First-principles data

[Zr(O2)(OH)3(H2O)]⁻ in aqueous solution, roughly trigonal prismatic, singlet, ligand bound by 2 O; ligand, in any protonation state: peroxide by ωB97M-V/SMD//B3LYP-D4 with no outer waters -> Wiberg bond order from Zr to the ligand's O 0.66, lowest Wiberg bond order from Zr to hydroxide 0.71, highest Wiberg bond order from Zr to hydroxide 0.72, Wiberg bond order from Zr to water 0.23